First-principles data

Crystal & System & Method & Remark & Mean bond length in cation layer 1 (counted from the polarization's positive face) [Å] & Mean bond length in cation layer 2 (counted from the polarization's positive face) [Å] & Mean bond length in cation layer 3 (counted from the polarization's positive face) [Å] & Mean bond length in cation layer 4 (counted from the polarization's positive face) [Å] \\
\hline
a free-standing (001) film of 4 cation layers cut from polar orthorhombic (Pca21) HfO2 & polar axis c, with 2 × (O replaced by 2 F) on each face per 26 Å² cell, faces named by its polarization as cut & r2SCAN+rVV10 & not checked against measurements; the film left that phase as it relaxed, and what it became depends on the search & 2.077 & 2.111 & 2.111 & 2.077 \\